Calculated properties

## MoPt2 in Immm, -2% uniaxial strain along [010]
r2SCAN meta-GGA results
longest distance from Mo to its first shell of neighbours: 2.818 Å
mean transverse strain: 0.772 %

## ScMo5 in C2/m, +0.75% biaxial strain in the (001) plane
r2SCAN meta-GGA results
longest distance from Mo to its first shell of neighbours: 3.363 Å
strain normal to the (001) plane: -0.549 %

## MoW2N6 in C222, at 0.5 GPa
r2SCAN meta-GGA results
longest distance from Mo to its first shell of neighbours: 1.833 Å
change in volume: -0.456 %

## Nb5VMo2 in C2, -3% uniaxial strain along [100]
r2SCAN meta-GGA results
longest distance from Mo to its first shell of neighbours: 3.326 Å
mean transverse strain: 1.292 %

## TiNb2Mo3 in Cmm2, +1.2% biaxial strain in the (100) plane
r2SCAN meta-GGA results
longest distance from Mo to its first shell of neighbours: 3.255 Å
strain normal to the (100) plane: -0.932 %

## MoNi5 in Cmmm, at 2 GPa
r2SCAN meta-GGA results
longest distance from Mo to its first shell of neighbours: 2.519 Å
change in volume: -0.818 %